DFT results

CdI2-type hafnium(IV) sulfide, vanadium on the Hf site
functional: DD-RSH-CAM
remark: less sure for a partly filled d or f shell; this method missed its lab check
(−1/0) CTL above the VBM: 0.13 eV
(−1/0) CTL below the CBM: 1.94 eV

reaction Co(iPr-amd)2* → Co(iPr-amd)* + iPr-amd* on Co/Si-terminated CoSi(100), iPr-amd: N,N'-diisopropylacetamidinate
functional: RPBE//rev-vdW-DF2
remark: close to its periodic image, so may depend on the cell's size; may be bound too weakly, as this method favours another spin; no saddle was found on the path
maximum energy along the proposed reaction path, relative to the adsorbed reactant: 0.00 eV
apparent barrier along the proposed path, referenced to the gas-phase reactant: -0.25 eV

amorphous Ga2O3, O atom (bonded to 3 Ga; 3.99 Å from the defect) at an O vacancy holding two H (charge +2; as one H on metal and a hydroxyl; the missing O was bonded to 3 Ga; nearest metals Ga at 1.8 Å, Ga at 1.9 Å, Ga at 2.3 Å, Ga at 3.0 Å and Ga at 3.7 Å)
functional: r²SCAN
remark: not checked against measurements; a learned potential made the glass; without the cell's charged background, about 0.2 eV higher per unit of positive charge; with the core hole its sign may differ
O 1s binding energy shift in the initial-state approximation, relative to the O mean in the pristine film: -0.07 eV
initial-state O 1s core-level shift (CLS) from the same atom's binding energy in the pristine structure: 0.09 eV

wurtzite GaN in P63mc, interstitial W, charge +1, spin 1/2, about Cs symmetry, nucleus: Ga with 4 N at 1.93 to 1.96 Å, 4.01 Å from the atom with the most spin, mean of 2 alike
functional: HSE
remark: the isotropic part lacks core polarization
A_iso(⁶⁹Ga): -8.62 MHz
axial hyperfine coupling constant b of ⁶⁹Ga (with A∥ = a + 2b): 0.82 MHz

amorphous In-Ga-Zn oxide (In:Ga:Zn = 1:2:1), O atom (bonded to 1 In and 2 Ga; to 2 In and 2 Ga without the defect; 3.35 Å from the defect) at an O vacancy (charge +2; the missing O was bonded to 1 In and 2 Ga; nearest metals Ga at 2.1 Å, Ga at 2.3 Å, In at 3.2 Å, In at 3.4 Å and Ga at 3.5 Å)
functional: r²SCAN
remark: such values missed their lab check; a learned potential made the glass; the structure isn't a minimum in HSE06; includes a lasting rearrangement of the glass
NQCC C_Q for ¹⁷O: 4.83 MHz
electric field gradient asymmetry parameter: 0.85

amorphous SiO₂ with 4.1 OH/nm², band of the symmetric C-H stretch of CH3 bonded to O (the higher in wavenumber of 2 such; one mode per cell) at the reacting site after the step O-H* + O-Hf(OMe)3* → (O)2Hf(OMe)2* + MeOH (earlier: Hf(OMe)4 monomer binds at O-H and loses OMe as MeOH), 1.5 nm² cell
functional: GGA-PBEsol
remark: not checked against measurements; one small patch, and a learned potential made the glass; the product may have lower forms; rough, from few k-points
infrared intensity per cell, sum of the two in-plane polarizations: 33 km/mol

m-hafnium(IV) oxide, La–Ta complex (La(Hf)–Ta(Hf)), in its lowest form at each charge
functional: DD-r2SCAN
remark: not checked against measurements
minimum principal component of the elastic dipole tensor for q = 0 (positive = expansive): 7.9 eV
median of the three elastic dipole tensor eigenvalues for the defect with charge 0 (positive when the crystal tends to expand): 16.0 eV
P1 in the 0 charge state (elastic dipole principal values ordered P1 ≥ P2 ≥ P3, positive for dilatation of the crystal): 19.8 eV

reactant-side complex in the gas-phase protolytic ligand exchange Al(CH₃)₃ + CH₃C(O)OH → Al(CH₃C(O)O)(CH₃)₂ + CH₄, singlet
functional: PW6B95-D3(BJ)//ωB97X-D3(BJ)
remark: not checked against measurements
ΔH(298 K) relative to separated reactants: -87.4 kJ mol⁻¹

C in Fd-3m, Au on C's site, charge 0, spin 3/2, about Td symmetry, nucleus: C with 4 C at 1.52 to 1.54 Å, 5.07 Å from the atom with the most spin, mean of 12 alike
functional: PBEsol on HSE06 geometries
carbon-13 contact hyperfine coupling: 1.97 MHz
dipolar part of the ¹³C hyperfine interaction, (A∥ − A_iso)/2: 0.46 MHz
spin density integrated over the atom's Voronoi cell: 0.008 electrons

aqueous conversion of [Hf(H2P2O7)(OH)2(H2O)4] (capped trigonal prismatic, singlet, ligand bound by 1 phosphoryl O, protonated at phosphoryl O ×2) to [Hf(HP2O7)(OH)(H2O)3] (pentagonal bipyramidal, singlet, ligand bound by 3 phosphoryl O, protonated at phosphoryl O), balanced by liquid water; ligand, in any protonation state: pyrophosphate
functional: LC-ωPBE-D3(BJ)/SMD//B3LYP-D4 with no outer waters
remark: not checked against measurements
standard free energy change ΔG° at 25 °C: -23.3 kJ mol⁻¹

hexagonal lanthanum sesquioxide in P3̄m1, N–H complex (N(O)–Hᵢ), charge -1, spin 1/2, on the O site with 6 La at a mean 2.73 Å, about C3v symmetry, nucleus: H with 1 N at 1.05 Å and 3 La at 2.38 Å, part of the defect and with the most spin
functional: HSE
remark: this charge is never the stable one
smallest-magnitude principal value of the ¹H hyperfine tensor: -10.2 MHz
intermediate-magnitude principal value of the ¹H hyperfine tensor: -10.2 MHz
largest-magnitude eigenvalue of A(¹H): 20.4 MHz

W on Hf's site near the interface of monoclinic HfO2(001) on amorphous SiO2, 1.1 Å into the monoclinic HfO2 from interface 2, at a site bonded to 7 O
functional: TASK
remark: one site in one model; includes a wider rearrangement of the stack; the same calculation in HSE06 missed its lab check
effective U for charge state -1: 1.13 eV
effective U for charge state -2: -0.20 eV

a-Si₃N₄ with 4.3 NH₂/nm² and 4.3 NH/nm², etch step (*N)2SiF2 + HF(g) + H2O(g) → (*N)SiF3 + *NH + H2O(g) (HF breaking the Si-N back bond, with H2O as the proton's relay; once the site has reacted with 1 HF; the site also has a dative bond to *NH), at the Si that starts bonded to F at 1.64, F at 1.68, N at 1.86, N at 1.96 and N at 1.96 Å, whose 1.86 Å bond breaks, 1.16 nm² cell
functional: HSE06-D3(BJ)//r2SCAN+rVV10
remark: one patch of a glass that a learned potential made; one site of one small amorphous model; the surface is metastable, as it has a lower form
calculated electronic gap of the starting thin slab model, counting surface states: 4.63 eV
E_HOMO − E_vac of the slab before reaction: -5.87 eV
lowest unoccupied level of the slab relative to the vacuum level before reaction: -1.24 eV

pre-reaction complex of the gas-phase reaction MoOF₄ + Si(OSiH₃)₃ → MoF₄ + Si(O)(OSiH₃)₃, doublet; second reactant: a molecular model of an E′ centre, which is a threefold Si with an unpaired electron; surface modeled: silica
functional: ωB97X-D3(BJ)
relative entropy at 298 K and 1 bar (vs. separated reactants): -167.5 J/(mol K)
Hirshfeld charge of the first reactant fragment: 0.05 e
Nα − Nβ on the first reactant fragment: 0.01

second transition state for Si–O bond breaking in aqueous SiO₂ etching by H2O with the aid of H₃PO₄ (cluster model Si(OSiH₃)₂(OH)-OH), 3 further explicit waters, etchant at 1 mol/L, associative path; at this point: Si-O breaks and 2 H transfers
functional: ωB97M-V/SMD//B3LYP-D4
WBI of the Si–O bond to the leaving group: 0.48
IAO partial charge of the central Si: 1.89 e
IAO-derived partial atomic charge on the O being displaced: -0.77 e

hafnium zirconate in Pc, Ga–vacancy complex (Ga(Hf)–V(O)), polar orthorhombic phase, Hf and Zr in alternate (001) planes, charge +2, spin 1/2, on the O site with 2 Hf and 1 Zr at a mean 2.11 Å, about C1 symmetry, nucleus: Ga with 5 O at 1.88 to 2.12 Å, part of the defect, 2.01 Å from the atom with the most spin
functional: DD-PBE0 on HSE06 geometries
spin density integrated over the atom's Voronoi cell: -0.009 electrons